Calculations on sulvanite (Cu₃VS₄) with PBE0 (remark: the highest of several) yield a LO phonon at Γ of 477 cm⁻¹.
With r²SCAN+D4, we obtain for kyawthuite (BiSbO₄) (remark: the highest of several in any direction) a LO phonon at Γ of 756 cm⁻¹.
Calculations on ZnCo2O4 in Fd-3m with PBE (remark: the highest of several) yield a LO phonon at Γ of 627 cm⁻¹.
Calculations on Ruddlesden-Popper Sr2TiO4 in I4/mmm with PBE+D3 (remark: the highest of several in any direction) yield a LO phonon at Γ of 718 cm⁻¹.
Calculations on K₃YF₆ in P2₁/c with r²SCAN+rVV10 (remark: the highest of several in any direction) yield a LO phonon at Γ of 477 cm⁻¹.
With HSEsol, we obtain for perovskite KTaO₃ (remark: the highest of several) a LO phonon at Γ of 827 cm⁻¹.
Calculations on cubic SiP₂O₇ in Pa3̄ with r2SCAN (remark: the highest of several) yield a LO phonon at Γ of 1347 cm⁻¹.
Calculations on YVO4 in I41/amd with r²SCAN+D3 (remark: the highest of several in any direction) yield a LO phonon at Γ of 974 cm⁻¹.
With revPBE+D3, we obtain for 3R-CuInO₂ (remark: the highest of several in any direction) a LO phonon at Γ of 686 cm⁻¹.
With r²SCAN+rVV10, we obtain for TiS₃ in P2₁/m (remark: the highest of several in any direction) a LO phonon at Γ of 569 cm⁻¹.
With RPBE, we obtain for Mg₃Al₂Si₃O₁₂ garnet (remark: the highest of several) a LO phonon at Γ of 989 cm⁻¹.
Calculations on rocksalt YbTe with r²SCAN+rVV10 (remark: the same as its TO mode, since it is a metal in this method) yield a LO phonon at Γ of 123 cm⁻¹. Experimentally, it has a zone-centre LO phonon of 145 cm⁻¹ (IR).